Simulation summary

Within DFT (r2SCAN), Fe6ZnAs (Fm-3m) is found to have an enthalpy of formation of 0.0 eV/atom.